DFT results

| crystal | space group | case | functional | remark | result |
|---|---|---|---|---|---|
| Cu₂SiO₃(1 0 0) surface | Imm2 | terminated by Cu₂SiO₃ over Cu₂SiO₃, from the bulk band edges | r2SCAN | - | valence band maximum below the vacuum level 5.9 eV |
| ZnSr₂F₆(0 1 0) surface | Cmce | terminated by F over Sr, from the bulk band edges | HSE06 | - | EA 1.1 eV |
| CuErSrS₃(1 3 0) surface | Cmcm | terminated by Cu over SrS, from the bulk band edges | HSE06 | 4f levels left out | EA 2.5 eV |
| Sn₄Pd₂CaSr(0 0 1) surface | Amm2 | terminated by Sr over 2 Sn | r2SCAN | - | WF 2.5 eV |
| PtCdGeO₅ | C2/c | F substitutional on O, site 4e at 0 0.09 0.25 | r²SCAN with HSE06 band edges | - | donor level (+/0) above E_v 1.75 eV; donor level (+/0) below E_c 0.61 eV; acceptor level (0/-) above E_v 1.83 eV; acceptor level (0/-) below E_c 0.53 eV |
| cubic Na₂S | - | F substitutional on S | HSE06 | - | donor level (+/0) above E_v 2.99 eV; donor level (+/0) below E_c 0.54 eV |
| TaNbO5 | P21/c | (001) surface, ending in 2 O over Nb, from the bulk band edges | r2SCAN | - | EA 5.7 eV |
| 3C-SiC | - | migration of the vanadium interstitial, q=+2, unpaired electrons: 3 | RPA+ on HSE06's orbitals | If the spin changes on the way, to 1 unpaired electrons, the barrier in r2SCAN could be as low as 2.49 eV; If the spin changes on the way, to 1 unpaired electrons, the barrier in HSE06 could be as low as 2.58 eV; this method missed its lab check | migration barrier in all three dimensions 2.97 eV |